DFT results

WRe3O12 in Pmm2 | WC (remark: doubtful: it includes the strain energy of another functional's geometry) | formation enthalpy: -1.78 eV per atom
rhombohedral NiCu3Al in No. 160 | PBE | formation enthalpy: -0.01 eV per atom
orthorhombic AuMgPb8 in No. 21 | MACE-MPA-0 (machine-learned potential) | formation enthalpy: 0.02 eV per atom
trigonal NbZrTaSe6 in No. 156 | PBEsol (remark: doubtful: it includes the strain energy of another functional's geometry) | formation enthalpy: -0.66 eV per atom
monoclinic CoAsP3 in No. 15 | PBE | formation enthalpy: -0.22 eV per atom
orthorhombic Ti2CuAl in No. 47 | PBEsol | formation enthalpy: -0.24 eV per atom
monoclinic Ti2SnMoS8 in No. 12 | PET-MAD-S 1.6 (machine-learned potential) | formation enthalpy: -1.02 eV per atom
PtPdNi2Ge4 in Pm | PBE | formation enthalpy: -0.36 eV per atom
monoclinic ordered Al2.5In0.5N2As in No. 8 | PET-OMat-S (machine-learned potential) | formation enthalpy: -0.56 eV per atom
trigonal Cu3IBr2 in No. 164 | r2SCAN | formation enthalpy: -0.20 eV per atom
trigonal Ti3AlN4 in No. 156 | PBEsol | formation enthalpy: -1.40 eV per atom
LiAlI4, nanosheet | PBE | formation enthalpy: -0.94 eV per atom